When Ca2RuO4 (space group Pbca, no. 61) is calculated with a search for hops corrected in HSE06 (with a learned potential, which alone relaxed some or all structures), the migration barrier for interstitial Cu along the easiest path, by HSE06 is 0.3 eV.